Calculated properties

tetragonal Hf2ZrInC (P4/mmm, no. 123) by r²SCAN → optical absorption per unit volume of a small spherical particle in water between 400 and 700 nm 7.2 μm²/μm³, optical absorption per unit volume of a small spherical particle in water between 700 and 1350 nm 5.2 μm²/μm³
tetragonal ScRuRhSi2 (I-4m2, no. 119) by r²SCAN → optical absorption per unit volume of a small spherical particle in water between 400 and 700 nm 17 μm²/μm³, optical absorption per unit volume of a small spherical particle in water between 700 and 1350 nm 6.5 μm²/μm³
orthorhombic Mo2PdPt3 (Pmm2, no. 25) by r²SCAN → optical absorption per unit volume of a small spherical particle in water between 400 and 700 nm 7.1 μm²/μm³, optical absorption per unit volume of a small spherical particle in water between 700 and 1350 nm 3.2 μm²/μm³
TiAu4 (Immm) by r²SCAN → optical absorption per unit volume of a small spherical particle in water between 400 and 700 nm 11 μm²/μm³, optical absorption per unit volume of a small spherical particle in water between 700 and 1350 nm 5.2 μm²/μm³
tetragonal SrRhGeN (P4/nmm, no. 129) by r²SCAN → optical absorption per unit volume of a small spherical particle in water between 400 and 700 nm 20 μm²/μm³, optical absorption per unit volume of a small spherical particle in water between 700 and 1350 nm 8.3 μm²/μm³
V3Mn2Al (P4mm) by r²SCAN → optical absorption per unit volume of a small spherical particle in water between 400 and 700 nm 9.6 μm²/μm³, optical absorption per unit volume of a small spherical particle in water between 700 and 1350 nm 4.6 μm²/μm³
SbTeSe3 (P21/m) by r²SCAN+rVV10 → optical absorption per unit volume of a small spherical particle in water between 400 and 700 nm 15 μm²/μm³, optical absorption per unit volume of a small spherical particle in water between 700 and 1350 nm 4.5 μm²/μm³
tetragonal Sm2NiGa9Ge2 (P4/nmm, no. 129) by r²SCAN → optical absorption per unit volume of a small spherical particle in water between 400 and 700 nm 10 μm²/μm³, optical absorption per unit volume of a small spherical particle in water between 700 and 1350 nm 3.4 μm²/μm³
tetragonal Mg6CuIn (I4/mmm, no. 139) by r²SCAN → optical absorption per unit volume of a small spherical particle in water between 400 and 700 nm 6.4 μm²/μm³, optical absorption per unit volume of a small spherical particle in water between 700 and 1350 nm 1.7 μm²/μm³
rhombohedral CaLa2Ir (R-3m, no. 166) by r²SCAN → optical absorption per unit volume of a small spherical particle in water between 400 and 700 nm 28 μm²/μm³, optical absorption per unit volume of a small spherical particle in water between 700 and 1350 nm 7.6 μm²/μm³
orthorhombic Sc6Ir5Ge (Immm, no. 71) by r²SCAN → optical absorption per unit volume of a small spherical particle in water between 400 and 700 nm 22 μm²/μm³, optical absorption per unit volume of a small spherical particle in water between 700 and 1350 nm 4.0 μm²/μm³
tetragonal Y2Ru5Al9 (I4/mmm, no. 139) by r²SCAN → optical absorption per unit volume of a small spherical particle in water between 400 and 700 nm 13 μm²/μm³, optical absorption per unit volume of a small spherical particle in water between 700 and 1350 nm 3.8 μm²/μm³
tetragonal TmTe2 (P4/nmm, no. 129) by r²SCAN+rVV10 → optical absorption per unit volume of a small spherical particle in water between 400 and 700 nm 11 μm²/μm³, optical absorption per unit volume of a small spherical particle in water between 700 and 1350 nm 11 μm²/μm³
hexagonal RbHg3F9 (P6/mmm, no. 191) by r²SCAN → optical absorption per unit volume of a small spherical particle in water between 400 and 700 nm 8.1 μm²/μm³, optical absorption per unit volume of a small spherical particle in water between 700 and 1350 nm 46 μm²/μm³
monoclinic Y4CuPSe2 (P2/m, no. 10) by r²SCAN → optical absorption per unit volume of a small spherical particle in water between 400 and 700 nm 18 μm²/μm³, optical absorption per unit volume of a small spherical particle in water between 700 and 1350 nm 14 μm²/μm³
rhombohedral La2Rh2Zn15 (R-3m, no. 166) by r²SCAN → optical absorption per unit volume of a small spherical particle in water between 400 and 700 nm 18 μm²/μm³, optical absorption per unit volume of a small spherical particle in water between 700 and 1350 nm 3.7 μm²/μm³
AgAu2 (Cmcm) by r²SCAN → optical absorption per unit volume of a small spherical particle in water between 400 and 700 nm 37 μm²/μm³, optical absorption per unit volume of a small spherical particle in water between 700 and 1350 nm 0.83 μm²/μm³
tetragonal V3Ru2Rh (P4/mmm, no. 123) by r²SCAN → optical absorption per unit volume of a small spherical particle in water between 400 and 700 nm 8.9 μm²/μm³, optical absorption per unit volume of a small spherical particle in water between 700 and 1350 nm 4.1 μm²/μm³
trigonal Rb2Hg7 (P-3m1, no. 164) by r²SCAN → optical absorption per unit volume of a small spherical particle in water between 400 and 700 nm 16 μm²/μm³, optical absorption per unit volume of a small spherical particle in water between 700 and 1350 nm 13 μm²/μm³
tetragonal Sr2RhPd3Ga4 (P-4m2, no. 115) by r²SCAN → optical absorption per unit volume of a small spherical particle in water between 400 and 700 nm 29 μm²/μm³, optical absorption per unit volume of a small spherical particle in water between 700 and 1350 nm 4.2 μm²/μm³
monoclinic PtAu2Ga2Sn2 (C2/m, no. 12) by r²SCAN → optical absorption per unit volume of a small spherical particle in water between 400 and 700 nm 13 μm²/μm³, optical absorption per unit volume of a small spherical particle in water between 700 and 1350 nm 3.2 μm²/μm³
monoclinic AgTe2S4 (C2/m, no. 12) by r²SCAN+rVV10 → optical absorption per unit volume of a small spherical particle in water between 400 and 700 nm 8.1 μm²/μm³, optical absorption per unit volume of a small spherical particle in water between 700 and 1350 nm 1.9 μm²/μm³
ScHfIn6 (P4/mmm) by r²SCAN → optical absorption per unit volume of a small spherical particle in water between 400 and 700 nm 14 μm²/μm³, optical absorption per unit volume of a small spherical particle in water between 700 and 1350 nm 4.5 μm²/μm³
Ga5Sn (Immm) by r²SCAN → optical absorption per unit volume of a small spherical particle in water between 400 and 700 nm 3.2 μm²/μm³, optical absorption per unit volume of a small spherical particle in water between 700 and 1350 nm 1.0 μm²/μm³